DFT results

Calculations on one impact of a neutral 25 eV Ar atom on Si(100)(2×1) with every dimer capped by OH on one atom and H on the other, the OH groups all on the same side of the row (incident along the normal, aimed at a point 0.1 Å from the highest Si atom, on a line that passes 0.97 Å from H 2.0 Å above the top and 0.73 Å from O 1.5 Å above the top, slab at 0 K, depths below the host's highest atom, negative above it) with r2SCAN molecular dynamics (remark: the total energy wasn't well conserved; one trajectory, not a mean) yield a potential energy gained by the system at time 39.3 fs of 5.62 eV, a potential energy gained by the system at time 53 fs of 9.66 eV, a potential energy gained by the system at time 128.1 fs of 17.11 eV, a potential energy gained by the system at time 209.5 fs of 14.40 eV, a potential energy gained by the system at time 247.2 fs of 13.00 eV and a potential energy gained by the system at time 313.6 fs of 13.33 eV. Calculations on the recoil ejection of HfF from the surface of rearranged form of amorphous HfO2 with F (kick along the outward normal to the group HfF as a whole with ligands that it shared with its neighbours, which has 4 Hf-O, 2 Hf-F and 1 F-Hf bonds to the surface and whose Hf lies 3.49 Å below the highest atom, 1.19 nm² cell at 0 K, one trajectory after a recoil of 26.12 eV) with r2SCAN molecular dynamics (remark: a learned potential made the glass) yield a potential energy gained by the system at time 10.21 fs of 2.02 eV, a potential energy gained by the system at time 21.59 fs of 5.00 eV, a potential energy gained by the system at time 33.96 fs of 6.90 eV, a potential energy gained by the system at time 47.51 fs of 7.40 eV, a potential energy gained by the system at time 60.82 fs of 9.16 eV and a potential energy gained by the system at time 77.79 fs of 9.28 eV.